First-principles data

[transition-state theory on optB88-vdW//r2SCAN+rVV10 (no better than guessing on published processes)] clean Cu(111) vs. amorphous SiO2 with 4.1 OH/nm², initial uptake of (cyclopentadienyl)tris(dimethylamido)hafnium after the inhibitor 1-octanethiol (100 Pa; a full layer wherever it stays), p_precursor = 10 Pa (remark: r2SCAN+rVV10 missed its lab check on sticking probabilities; first steps on ideal surfaces, not a film's selectivity; one patch of a glass that a learned potential made; the slab has a lower form; this approach missed its lab check on selectivity; uptake on Cu(111) is rough): log10 of the ratio of the uptake rate on Cu(111) to that on SiO2 at 150 °C = -50.4, log10 of the ratio of the uptake rate on Cu(111) to that on SiO2 at 250 °C = -42.0